monoclinic Cd2ZnSe3 (space group #9), carriers: holes
functional: HSE06 with spin-orbit coupling where it matters, at 300 K
density-of-states mass of the holes in HSE06: 0.92 mₑ

orthorhombic Mg4Te3S (space group #25)
functional: HSE06 with spin-orbit coupling where it matters, at 300 K
density-of-states mass of the holes in HSE06: 1.70 mₑ

monoclinic BiS2 (space group #12), carriers: holes
functional: HSE06 with spin-orbit coupling where it matters, at 300 K
density-of-states mass of the holes in HSE06: 0.98 mₑ

monoclinic Zn2Sn2AsP3 (space group #5)
functional: HSE06 with spin-orbit coupling where it matters, at 300 K
density-of-states mass of the holes in HSE06: 0.49 mₑ

chalcopyrite CdSnP2 (space group I-42d)
functional: HSE06 with spin-orbit coupling where it matters, at 300 K
density-of-states mass of the holes in HSE06: 0.44 mₑ

rhombohedral SrSn3Se4 (space group #166), carriers: holes
functional: HSE06 with spin-orbit coupling where it matters, at 300 K
density-of-states mass of the holes in HSE06: 0.16 mₑ

orthorhombic Tb2Se3 (space group #62)
functional: HSE06 with spin-orbit coupling where it matters, at 300 K
remark: without spin-orbit coupling
density-of-states mass of the holes in HSE06: 0.66 mₑ

tetragonal TmAgTe2
functional: HSE06 with spin-orbit coupling where it matters, at 300 K
remark: without spin-orbit coupling
density-of-states mass of the holes in HSE06: 0.38 mₑ

tetragonal Cd2GeSiP4 (space group #82)
functional: HSE06 with spin-orbit coupling where it matters, at 300 K
density-of-states mass of the holes in HSE06: 0.43 mₑ

monoclinic Ag3SnP7 (space group #11)
functional: HSE06 with spin-orbit coupling where it matters, at 300 K
density-of-states mass of the holes in HSE06: 1.15 mₑ

tetragonal AgAl3As2Te2 (space group #115)
functional: HSE06 with spin-orbit coupling where it matters, at 300 K
density-of-states mass of the holes in HSE06: 1.15 mₑ

4H-Ge
functional: HSE06 with spin-orbit coupling where it matters, at 300 K
density-of-states mass of the holes in HSE06: 0.25 mₑ